DFT results

| compound | system | theory | intrinsic atomic orbital (IAO) charge of the Bi atom [e] | average intrinsic atomic orbital (IAO) charge per F ligand [e] | average net charge per water ligand from IAO population analysis [e] | intrinsic atomic orbital (IAO) charge of the most positive hydrogen [e] |
|---|---|---|---|---|---|---|
| BiF2(H2O)5⁺ (aq) | distorted pentagonal bipyramidal, singlet | ωB97M-V/SMD//B3LYP-D4 with no outer waters | 1.86 | -0.70 | 0.11 | 0.434 |